Computed values

Compound & Space group & System & Method & Remark & Result \\
\hline
SnRuLa₃ & Pm-3m & - & PET-OMat-S (machine-learned potential) & - & bulk modulus 49 GPa \\
Ru₅Mo & Cmmm & - & SOGGA & - & DOS within ~0.2 eV of E_F 1.072 states/eV per atom \\
AlIn₅P₅As & P3m1 & constrained to the In₅AlP₅Sb lattice & hybrid DFT (HSE06) & - & calculated band gap 1.03 eV \\
Fe₆W₂SiGe₃ & I4mm & +2.4% equibiaxial strain in (001), other strain components zero & PET-OMAD-S (machine-learned potential) & - & strain energy 21.96 meV per atom; average of the two in-plane principal stresses (tension taken as positive) 11.88 GPa \\
Mo5Co3Ni2 & Cm & at 10 GPa & BLYP & - & DOS within ~0.2 eV of E_F 1.087 states/eV per atom \\
Ge₃TeSeS₄ & - & ultrathin sheet, constrained to the Sn₃TeSeS₄ lattice & DFT-PBEsol & doubtful & conduction band minimum below the vacuum level 5.80 eV \\
LaMn2Sn2N & Cmmm & - & DFT-PBEsol & - & mean atomic volume 17.5 Å³ per atom \\
BiAlS & Cmc2₁ & (001)-plane biaxial strain: -3% & DFT (r2SCAN) & doubtful & strain energy 15.39 meV per atom \\